{"compound": "BaAgAu2Zn2", "space_group": "P-3m1", "method": "DFT-r2SCAN", "resistivity times mean free path along worst axis [×10⁻¹⁶ Ω m²]": 52.6}
{"compound": "Cr2Rh8Zn", "space_group": "C2/m", "method": "DFT-r2SCAN", "resistivity times mean free path along worst axis [×10⁻¹⁶ Ω m²]": 17.5}
{"compound": "Ca5CdPb3", "space_group": "P63/mcm", "method": "DFT-r2SCAN", "resistivity times mean free path along worst axis [×10⁻¹⁶ Ω m²]": 41.3}
{"compound": "Ba6Co2ON6", "space_group": "R-3", "method": "DFT-r2SCAN", "resistivity times mean free path along worst axis [×10⁻¹⁶ Ω m²]": 258, "spin polarisation of current [%]": 100}
{"compound": "LaNi10Si2", "space_group": "Immm", "method": "DFT-r2SCAN", "resistivity times mean free path along worst axis [×10⁻¹⁶ Ω m²]": 21.7, "spin polarisation of current [%]": 7}
{"compound": "IrAuZn2", "space_group": "P4/mmm", "method": "DFT-r2SCAN", "resistivity times mean free path along worst axis [×10⁻¹⁶ Ω m²]": 18.5}
{"compound": "YHfAg4", "space_group": "P4/mmm", "method": "DFT-r2SCAN", "resistivity times mean free path along worst axis [×10⁻¹⁶ Ω m²]": 69.4}
{"compound": "Sc2Ti4Ge3N3", "space_group": "C2/c", "method": "DFT-r2SCAN", "resistivity times mean free path along worst axis [×10⁻¹⁶ Ω m²]": 29.8}
{"compound": "NiRu2Ga3", "space_group": "Cmmm", "method": "DFT-r2SCAN", "resistivity times mean free path along worst axis [×10⁻¹⁶ Ω m²]": 22.0}
{"compound": "SrGaAl", "space_group": "P-6m2", "method": "DFT-r2SCAN", "resistivity times mean free path along worst axis [×10⁻¹⁶ Ω m²]": 38.8}
{"compound": "Ni5PtAl6", "space_group": "Cmmm", "method": "DFT-r2SCAN", "resistivity times mean free path along worst axis [×10⁻¹⁶ Ω m²]": 9.48}
{"compound": "Pd2ZrIn", "space_group": "P63/mmc", "method": "DFT-r2SCAN", "resistivity times mean free path along worst axis [×10⁻¹⁶ Ω m²]": 14.1}
{"compound": "MgNb2Rh2", "space_group": "P4/mbm", "method": "DFT-r2SCAN", "resistivity times mean free path along worst axis [×10⁻¹⁶ Ω m²]": 20.1}
{"compound": "YPt2Ge3", "space_group": "C2/m", "method": "DFT-r2SCAN", "resistivity times mean free path along worst axis [×10⁻¹⁶ Ω m²]": 51.8}
{"compound": "Sr3Au3Zn8", "space_group": "C2/m", "method": "DFT-r2SCAN", "resistivity times mean free path along worst axis [×10⁻¹⁶ Ω m²]": 22.1}
{"compound": "La6In5Ga", "space_group": "Cmmm", "method": "DFT-r2SCAN", "resistivity times mean free path along worst axis [×10⁻¹⁶ Ω m²]": 34.2}
{"compound": "FeRhCu2", "space_group": "I-4m2", "method": "DFT-r2SCAN", "resistivity times mean free path along worst axis [×10⁻¹⁶ Ω m²]": 14.0, "spin polarisation of current [%]": 57}
{"compound": "Mg8NiIn5", "space_group": "I-4", "method": "DFT-r2SCAN", "resistivity times mean free path along worst axis [×10⁻¹⁶ Ω m²]": 24.1}
{"compound": "Ce2YRu2", "space_group": "C2/c", "method": "DFT-r2SCAN", "resistivity times mean free path along worst axis [×10⁻¹⁶ Ω m²]": 27.8}
{"compound": "CaScAu2Si2", "space_group": "P-6m2", "method": "DFT-r2SCAN", "resistivity times mean free path along worst axis [×10⁻¹⁶ Ω m²]": 20.3}
{"compound": "Sr2AuAl", "space_group": "P21/m", "method": "DFT-r2SCAN", "resistivity times mean free path along worst axis [×10⁻¹⁶ Ω m²]": 56.5}
{"compound": "Y6InS4", "space_group": "Cmcm", "method": "DFT-r2SCAN", "resistivity times mean free path along worst axis [×10⁻¹⁶ Ω m²]": 63.4}
{"compound": "ScZrZn6", "space_group": "Amm2", "method": "DFT-r2SCAN", "resistivity times mean free path along worst axis [×10⁻¹⁶ Ω m²]": 20.9}
{"compound": "Er3Ag3Ga8", "space_group": "Immm", "method": "DFT-r2SCAN", "resistivity times mean free path along worst axis [×10⁻¹⁶ Ω m²]": 48.5}
{"compound": "CoIr2", "space_group": "I4/mmm", "method": "DFT-r2SCAN", "resistivity times mean free path along worst axis [×10⁻¹⁶ Ω m²]": 9.28}
{"compound": "ordered MnTe0.5Se1.5", "space_group": "P-3m1", "method": "r2SCAN+rVV10", "resistivity times mean free path along worst axis [×10⁻¹⁶ Ω m²]": 40.6, "spin polarisation of current [%]": 65}
{"compound": "Y2CoAuAl4", "space_group": "Amm2", "method": "DFT-r2SCAN", "resistivity times mean free path along worst axis [×10⁻¹⁶ Ω m²]": 40.7}
{"compound": "FeIrSi", "space_group": "Pnma", "method": "DFT-r2SCAN", "resistivity times mean free path along worst axis [×10⁻¹⁶ Ω m²]": 16.8, "spin polarisation of current [%]": 35}
{"compound": "Sc2CuGe2", "space_group": "P4/mbm", "method": "DFT-r2SCAN", "resistivity times mean free path along worst axis [×10⁻¹⁶ Ω m²]": 17.7}
{"compound": "W2Mn3Fe", "space_group": "P63/mmc", "method": "DFT-r2SCAN", "resistivity times mean free path along worst axis [×10⁻¹⁶ Ω m²]": 30.7}
{"compound": "Am5V2O12", "space_group": "C2/m", "method": "r2SCAN+U", "resistivity times mean free path along worst axis [×10⁻¹⁶ Ω m²]": 171, "spin polarisation of current [%]": 100}
{"compound": "Sc3Ag9Zn2", "space_group": "Immm", "method": "DFT-r2SCAN", "resistivity times mean free path along worst axis [×10⁻¹⁶ Ω m²]": 17.4}